First-principles data

[hybrid DFT (HSE06)] intermetallic W2Mo4Co3Ru [Amm2, #38]: density of states within about 0.4 eV of the Fermi energy = 0.326 states/eV per atom, spin polarisation in the vicinity of the Fermi level = -17.11 %, largest local magnetic moment (spin contribution) = 2.162 μ_B
[DFT (LDA)] calcium yttrium selenide Ca2YSe3 [C2/m, #12]: density of states within about 0.4 eV of the Fermi energy = 0.279 states/eV per atom
[DFT (PBEsol)] TiMnPt2 [I4/mmm]: density of states within about 0.4 eV of the Fermi energy = 0.766 states/eV per atom, spin polarisation in the vicinity of the Fermi level = -32.03 %, highest Γ-point phonon frequency of the simulation cell = 266.2 cm⁻¹, largest local magnetic moment (spin contribution) = 3.278 μ_B
[hybrid DFT (HSE06)] intermetallic PtAuCuIn [F222, #22]: density of states within about 0.4 eV of the Fermi energy = 0.261 states/eV per atom
[TASK] Ta8AlGaGe2 [P422], -1.2% biaxial strain in the (001) plane: density of states within about 0.4 eV of the Fermi energy = 0.485 states/eV per atom
[hybrid DFT (HSE06)] hafnium tantalum molybdenum carbide HfTa2Mo3C6 [P4/mmm, #123]: density of states within about 0.4 eV of the Fermi energy = 0.355 states/eV per atom
[hybrid DFT (HSE06)] titanium gallium nitride Ti3GaN2 [P6_3/mmc, #194]: density of states within about 0.4 eV of the Fermi energy = 0.383 states/eV per atom
[vdW-DF-C09] intermetallic Sc3Zr [I4/mmm, #139]: density of states within about 0.4 eV of the Fermi energy = 1.550 states/eV per atom
[DFT (PBEsol)] zirconium scandium carbide ZrSc5C3 [Cm, #8]: density of states within about 0.4 eV of the Fermi energy = 0.771 states/eV per atom, Hill-averaged shear modulus GH = 52.36 GPa, E_Hill = 132.0 GPa, highest Γ-point phonon frequency of the simulation cell = 574.0 cm⁻¹, ΔH_mix relative to Sc2C (R-3m) and Zr2C (R-3m) = 0.678 meV per atom, Voigt-Reuss-Hill Poisson ratio ν_VRH = 0.261
[HLE17] tungsten vanadium sulfide WV3S8 [P-6m2, #187]: density of states within about 0.4 eV of the Fermi energy = 0.139 states/eV per atom, spin polarisation in the vicinity of the Fermi level = 74.14 %, largest local magnetic moment (spin contribution) = 1.417 μ_B
[DFT (PBEsol)] MnIr3 [P4/mmm] (remark: not the ground state): density of states within about 0.4 eV of the Fermi energy = 0.997 states/eV per atom, largest local magnetic moment (spin contribution) = 2.312 μ_B
[r²SCAN+D3(BJ)] B2HgN8Si8 [P-3m1, #164]: density of states within about 0.4 eV of the Fermi energy = 0.426 states/eV per atom, highest Γ-point phonon frequency of the simulation cell = 1219 cm⁻¹